Computed values

| compound | symmetry | system | theory | remark | result |
|---|---|---|---|---|---|
| monoclinic ZrO2(-111) hydroxylated to 4.5 bridged OH groups/nm² | - | surface Zr atom (bonded to 6 O, and to Cl of the adsorbate; 1.6 Å below the adsorbate-free surface's top heavy atom; one of 2 alike) beside reacted Si(nPr)Cl3 (split into C3H7Cl2Si (on O and Zr) and Cl (on Zr)), coverage 0.75 per nm² | PBEsol ΔSCF on r²SCAN+rVV10 geometries | its lab check passed, but had no case like this; other products may be lower; less sure for a transition metal in a compound | zirconium 3d5/2 core-electron binding energy shift (ΔCEBE) from the same level in the substrate 0.09 eV |
| CH3CH(CH3)NCHCNC(CH2)CH3* on Ni(111) | - | - | optB88-vdW//rev-vdW-DF2 | the same calculation in rev-vdW-DF2 missed its lab check | formation energy relative to CH4(g), NH3(g) and H2(g) 6.90 eV |
| LiBi | P4/mmm | averaged over orientations, single crystal with fully diffuse surfaces | RPBE + a Boltzmann size-effect model | not checked against measurements; its bulk resistivity comes from a calculation that missed its lab check | 295 K resistivity of a 5 nm-thick film 26.3 micro-ohm cm; 295 K resistivity of a 10 nm-thick film 20.0 micro-ohm cm; 295 K resistivity of a 20 nm-thick film 16.9 micro-ohm cm; 295 K resistivity of a 50 nm-thick film 15.2 micro-ohm cm |
| the reaction cyclo[C(C(C)(CH3))CHCHC(CO)CHCH]* → cyclo[C(C(C)(CH2))CHCHC(CO)CHCH]* + H* on Ru(10-11) | - | - | r²SCAN+rVV10//rev-vdW-DF2 | not checked against measurements | ΔE_r (each adsorbed species calculated separately) -0.49 eV |
| Ru(C5H7O2)(H2O)4²⁺ (aq) | - | octahedral, doublet, ligand bound by 2 carbonyl O; ligand, in any protonation state: acetylacetonate | ωB97M-V/SMD//B3LYP-D4 with 12 explicit outer waters | - | net intrinsic atomic orbital charge of the outer-sphere water molecules 0.63 e |
| h-BN | P63/mmc | O-for-N substitution (ON), at the measured lattice, charge 0, spin 1/2, about Cs symmetry, nucleus: N with 3 B at 1.43 to 1.46 Å, 3.88 Å from the atom with the most spin, mean of 2 alike | PBEsol on HSE06 geometries | - | a_iso(¹⁴N) 0.57 MHz; dipolar hyperfine coupling T of ¹⁴N (A∥ = A_iso + 2T) 0.13 MHz; atomic spin population (Voronoi partitioning) 0.001 electrons |
| GaN in the NaCl (B1) structure containing 8.33% dysprosium on the metal sites | - | stress-free, one quasi-random Ga44Dy4N48 cell | r²SCAN+rVV10 | - | crystal volume per cation-sublattice site 19.68 Å³ |
| B-Ta2O5 | C2/c | Mg-for-Ta substitution (MgTa) | G0W0 from r²SCAN + r²SCAN relaxation energies | the host's gap is unsure; the carriers probably lie mostly on the host's atoms; not converged with the cell's size; not checked against measurements | (+/0) donor level above the valence band 1.63 eV |
| SiH2(NMe2)2 adsorbed on amorphous Al2O3 with 7.2 OH per nm² | - | coverage 0.90 per nm², intact | r²SCAN+rVV10 | not checked against measurements; one small patch, and a learned potential made the glass; the surface is metastable, as it has a lower form | adsorption energy E_ads (negative = exothermic) -1.37 eV |
| reaction 3 Ir(CH2CHCH2)(CO)3(g) + 5/3 Si3H8(g) → Ir3Si5(s) + 3 CH3CHCH2(g) + 9 CO(g) + 31/6 H2(g) | - | - | rev-vdW-DF2 | this method missed its lab check, putting depositions too far uphill | reaction energy without zero-point or thermal corrections -1.92 eV; Gibbs free energy change at 200 °C for gaseous reactants and products each at 1 bar -9.81 eV; Gibbs free energy change at 300 °C for gaseous reactants and products each at 1 bar -11.34 eV; Gibbs free energy change at 400 °C for gaseous reactants and products each at 1 bar -12.85 eV |
| interstitial H in amorphous In-Ga oxide (In:Ga = 3:1) | - | 180-atom sample no. 3 | DFT-HSE06 | a learned potential made the glass; the activation energy is too high, to judge by measurements | minimax barrier for long-range diffusion starting at the lowest-energy site, charge state +1 1.27 eV |
| the reaction SiF3N(CH3)2* → SiF2N(CH3)2* + F* on Si-terminated MnP-type RhSi(011) (axes b < a < c) | - | - | optB88-vdW//rev-vdW-DF2 | the same calculation in rev-vdW-DF2 missed its lab check; the saddle is mainly another motion than the bond's breaking | reaction barrier measured from the adsorbed reactant 0.28 eV; apparent activation barrier, referenced to the gas-phase reactant -0.68 eV |